Calculated properties

Crystal & Case & Theory & Remark & Result \\
\hline
oxygen at the Σ19 (116)[1$\bar{1}$0] symmetric tilt boundary of body-centered cubic Mo & one solute per 0.61 nm² of boundary area & r2SCAN & this method missed its lab check & solute trapping energy at the most stable trap site relative to an interstitial site in bulk Mo, negative if trapped -2.74 eV \\
interfacial C in the Mo(110)/Ti-TiN(111) coincidence interface (Ti-terminated TiN) & area per solute 0.98 nm², supercell with 14:13 surface cells, rotation angle 0.8°, in-plane strains in TiN of 0.2% and -2.7% & RPBE & not checked against measurements; an idealized interface, with no sites tried inside the TiN & solute trapping energy at the most stable trap site relative to an interstitial site in bulk Mo, negative if trapped -2.07 eV \\
O at the coincidence interface of Mo(110) with bcc Ta(110) & most stable interstitial site, one solute atom per 0.63 nm², matched at 9:8 surface cells, rotated by 19.5°, Ta strained by 1.1% and 1.1% & r2SCAN & not checked against measurements; an idealized interface, with no sites tried inside the Ta; an atom of the conductor has entered the other material & ΔE$_{seg}$ from a bulk Mo interstitial site (negative = attractive) -2.62 eV \\
B-segregated Mo(110)/wz-AlN(000$\bar{1}$) coincidence interface, N-terminated & area per solute 0.84 nm², supercell with 6:5 surface cells, rotation angle 19.5°, in-plane strains in AlN of 1.4% and -0.6% & PBEsol & not checked against measurements; an idealized interface, with no sites tried inside the AlN & solute trapping energy at the most stable trap site relative to an interstitial site in bulk Mo, negative if trapped -1.66 eV \\
N at the coincidence interface of Mo(110) with N-terminated WC-type TaN(0001) & area per solute 1.05 nm², supercell with 15:14 surface cells, rotation angle 0.4°, in-plane strains in TaN of 1.4% and -0.7% & RPBE & not checked against measurements; an idealized interface, with no sites tried inside the TaN & solute trapping energy at the most stable trap site relative to an interstitial site in bulk Mo, negative if trapped -1.91 eV \\
interfacial C in the Mo(110)/Si$_3$N$_4$(0001) coincidence interface (beta polymorph of Si$_3$N$_4$) & lowest-energy interstitial site, 1 solute per 1.05 nm², 15:2 surface-cell coincidence, twist 19.5°, Si$_3$N$_4$ strain 3.6% and 1.5% & r2SCAN & not checked against measurements; an idealized interface, with no sites tried inside the Si3N4 & ΔE$_{seg}$ from a bulk Mo interstitial site (negative = attractive) -1.68 eV \\
boron segregated at the Mo(110)∥Ru(0001) coincidence interface & Γ = 1/1.05 atoms/nm², 15:16 interface supercell, twisted by 24.7°, Ru lattice strained 3% and 0.9% & r2SCAN & not checked against measurements; an idealized interface, with no sites tried inside the Ru & solute trapping energy at the most stable trap site relative to an interstitial site in bulk Mo, negative if trapped -1.99 eV \\
O at the coincidence interface of Mo(110) with O-terminated α-quartz SiO2(0001) & one solute atom per 1.19 nm², matched at 17:6 surface cells, rotated by 4.7°, SiO2 strained by -0.9% and -4.3% & RPBE & not checked against measurements; an idealized interface, with no sites tried inside the SiO2; the partner has distorted & solute trapping energy at the most stable trap site relative to an interstitial site in bulk Mo, negative if trapped -3.23 eV \\
oxygen segregated at the Mo(110)∥Ti(0001) coincidence interface & Γ = 1/1.05 atoms/nm², 15:14 interface supercell, twisted by 0.4°, Ti lattice strained 1.4% and -0.6% & PBEsol & not checked against measurements; an idealized interface, with no sites tried inside the Ti; the partner has distorted; a lower, rearranged form isn't counted & solute trapping energy at the most stable trap site relative to an interstitial site in bulk Mo, negative if trapped -4.68 eV \\